[r2SCAN] tetragonal Sc5SiSe4 (space group I4/m, tetragonal), (100) slab, outermost layer a half-occupied layer of ScSe, subsurface ScSi and, on the other side, outermost layer a half-occupied layer of ScSe, subsurface Se: avg. surface energy γs = 0.88 J m⁻², mean direction-averaged surface stress (tensile positive) = 1.2 N/m
[r2SCAN] tetragonal SrMg2PtAu (space group I4mm, tetragonal), (101) slab, outermost layer Mg, subsurface Au and, on the other side, outermost layer Sr, subsurface Mg: avg. surface energy γs = 0.96 J m⁻², mean direction-averaged surface stress (tensile positive) = 0.6 N/m
[r2SCAN] triclinic FeSi4P4 (space group P1, triclinic), (001) slab, outermost layer a half-occupied layer of Si, subsurface P, Si and P and, on the other side, outermost layer a half-occupied layer of Si, subsurface P and Si: avg. surface energy γs = 1.55 J m⁻², mean direction-averaged surface stress (tensile positive) = 2.3 N/m
[r2SCAN] tetragonal LaRuBN (space group P4/nmm, tetragonal), (110) slab, outermost layer Ru, subsurface LaBN and, on the other side, outermost layer LaBN, subsurface Ru: avg. surface energy γs = 1.33 J m⁻², mean direction-averaged surface stress (tensile positive) = 1.9 N/m
[r2SCAN] hexagonal ScRhGe (space group P-62m, hexagonal), (11-21) slab, outermost layer 2 Ge, subsurface 2 Sc and, on the other side, outermost layer RhGe, subsurface Sc: avg. surface energy γs = 1.60 J m⁻², mean direction-averaged surface stress (tensile positive) = 1.4 N/m
[r2SCAN] orthorhombic ordered Zr0.5Ti0.5 (space group Amm2, orthorhombic), (011) slab, outermost layer Ti, subsurface Ti and Zr and, on the other side, outermost layer 2 Zr, subsurface Zr: avg. surface energy γs = 1.90 J m⁻², mean direction-averaged surface stress (tensile positive) = 2.0 N/m
[r2SCAN] tetragonal Cr3GaN (space group P-4m2, tetragonal), (001) slab, outermost layer Cr, subsurface N and, on the other side, outermost layer CrGa, subsurface Cr: avg. surface energy γs = 1.56 J m⁻², mean direction-averaged surface stress (tensile positive) = 2.4 N/m
[r2SCAN] tetragonal ZrCuGeAs (space group P4/nmm, tetragonal), (001) slab, outermost layer 2 Cu, subsurface As and, on the other side, outermost layer As, subsurface Zr: avg. surface energy γs = 1.48 J m⁻², mean direction-averaged surface stress (tensile positive) = 1.5 N/m
[r2SCAN] tetragonal Y11Sn10 (space group I4/mmm, tetragonal), (001) slab, outermost layer Y4Sn8, subsurface 4 Y and, on the other side, outermost layer 4 Y, subsurface Sn: avg. surface energy γs = 0.97 J m⁻², mean direction-averaged surface stress (tensile positive) = 0.6 N/m
[r2SCAN] Fe3NiN (space group Pm-3m), (110) surface, ending in FeNiN over 2 Fe and, on the other side, ending in 2 Fe over FeNiN: avg. surface energy γs = 2.04 J m⁻², mean direction-averaged surface stress (tensile positive) = 0.5 N/m
[r2SCAN] Co4SnSb12 (space group Im-3), (110) surface, ending in Sb over 2 Sb and, on the other side, ending in 2 Sb over Co2Sb2: avg. surface energy γs = 0.75 J m⁻², mean direction-averaged surface stress (tensile positive) = 0.5 N/m
[r2SCAN] hexagonal PtPb, (0001) slab, outermost layer Pb, subsurface Pt and, on the other side, outermost layer Pt, subsurface Pb: avg. surface energy γs = 1.26 J m⁻², mean direction-averaged surface stress (tensile positive) = 0.7 N/m